Simulation summary

Within HSE12s, ordered Ba0.5Sr0.5Al2S2Se2 [C222] (remark: doubtful) is found to have an electron effective mass m* of 0.44 m0.

Within TPSSh, Ag2HfWO6 [R-3] (on the lattice of Na2HfWO6) is found to have a computed electronic band gap of 2.36 eV.

ordered In0.5Al0.5P [P3m1] (+3% biaxial strain in the (0001) plane) was studied in N12, where its E_strain equals 20.41 meV/atom and its mean biaxial stress (tension positive) equals 4.746 GPa.

ZrY3O [Pm-3m] was studied in OFR2, where its mean density of states in a window of roughly ±0.2 eV centred on EF equals 1.230 states/eV per atom.

CrBr2Cl [P1] was studied in r2SCAN+rVV10, where its density equals 4.075 g/cm^3, its ⟨dNN⟩ equals 2.428 Å, its lattice parameter a equals 6.164 Å, its b-axis length equals 6.223 Å, its cell parameter along the c axis equals 7.020 Å and its average nearest-neighbor distance at the 6-coordinate Cr site equals 2.452 Å.

GeO2 [Pna21] (+0.5% uniaxial strain along [100]) was studied in DFT (r2SCAN) (remark: doubtful: two programs disagree under PBEsol), where its ⟨dNN⟩ equals 1.742 Å, its minimum first-shell distance around O equals 1.742 Å and its distance from oxygen to the furthest atom in its first coordination sphere equals 1.748 Å.

Within DFT-PBEsol, BaCuPF [P4/nmm] (on the lattice of BaMnPF) is found to have a lowest zone-center optical phonon frequency (negative if imaginary) of 82.55 1/cm.

OsLiF6 [R-3] was studied in LAK, where its computed electronic band gap equals 2.50 eV.

CaVZnF6 [P312] was studied in MACE-MPA-0+D3(BJ) (machine-learned potential), where its stiffness matrix element C44 equals 47.39 GPa, its Poisson's ratio (Voigt–Reuss–Hill average) equals 0.329, its aggregate compressional wave velocity VP equals 5.775 km/s, its transverse wave speed cT in a polycrystalline solid equals 2.918 km/s and its ΘD (elastic) equals 408.3 K.

Within r2SCAN+SOC, ordered Zn1.5Cd0.5BiPN4 [P1] is found to have a cell volume per atom of 12.8 A^3/atom.

Within hybrid DFT (HSE06), Mo3Ge2Sn [P3m1] (remark: doubtful: it includes the strain energy of another functional's geometry) is found to have a formation energy from the elements of 0.64 eV per atom.

Within HSE06+D3(BJ), Pt2Sn3S8Se2 [P3m1] is found to have a computed electronic band gap of 0.96 eV.

Cd2Sn2As2BiSb [C2] (at 0.5 GPa) was studied in SevenNet-l3i5+D3(BJ) (machine-learned potential), where its cell volume per atom equals 31.1 A^3/atom.

Within hybrid DFT (HSE06), MnLiCl6 [C2/m] (remark: doubtful) is found to have a harmonic mean of the directional hole effective masses of 1.092 m0.

Within DFT (LDA), CuAuCa4 [I422] is found to have a mean density of states in a window of roughly ±0.2 eV centred on EF of 0.751 states/eV per atom.

Within optB86b-vdW, ordered YCo2Si0.5Ge0.5As [Amm2] is found to have a magnetic moment of 0.24 μB/atom.